| Formula | Symmetry | System | Theory | Remark | Substitution energy [eV] |
|---|---|---|---|---|---|
| In5Ti2 | P4/mbm | silver substitutional on indium (site 1 of 2), 1 in 20 | r2SCAN meta-GGA | - | 0.61 |
| Sc2Si3 | Fdd2 | Lu substituting for Sc, 1 in 12 | DFT (PBEsol) | - | 0.15 |
| IrCa4O6 | R-3c | lanthanum substitutional on calcium (8-fold site), 1 in 16 | PET-OMat-S (machine-learned potential) | - | -1.90 |
| RhTa | P4/nmm | molybdenum substitutional on tantalum, 1 in 16 | DFT (PBEsol) | - | 0.74 |
| Al6Cu3Rh | P3m1 | gallium substitutional on aluminum (site 1 of 6), 1 in 18 | r2SCAN meta-GGA | - | 0.26 |
| rhombohedral As2Te3 | - | lead substitutional on arsenic, 1 in 14 | SevenNet-0+D3(BJ) (machine-learned potential) | - | -0.24 |
| Zn8S5Se3 | Pmm2 | gallium substitutional on zinc (site 4 of 5), 1 in 16 | r2SCAN meta-GGA | - | 1.84 |
| sodalite-type Al6Ca4O13 | - | iron substitutional on aluminum, 1 in 12 | rMS-RPBEl | doubtful: it includes the strain energy of another functional's geometry | 4.63 |
| Zn2AgSc | Fm-3m | lutetium substitutional on scandium, 1 in 8 | DFT (PBEsol) | - | 0.20 |
| wakefieldite (VYO4) | - | germanium substitutional on vanadium, 1 in 6 | DFT (PBEsol) | - | 5.10 |
| YPt2Ni3 | P6/mmm | Dy substituting for Y, 1 in 6 | PET-OMat-S (machine-learned potential) | - | -0.03 |
| anti-bixbyite Mg3N2 | - | beryllium substitutional on magnesium, 1 in 24 | r2SCAN+rVV10 | - | 0.60 |